Q: What does r2SCAN meta-GGA give for tetragonal ZnGeTeO6 (space group P42nm)?
A: The ΔH_f is -1.43 eV/atom.

Task: estimate the HSE06+D3 result for trigonal WMo2Se2S4 (space group P3m1).
Answer: ΔH_f -0.84 eV/atom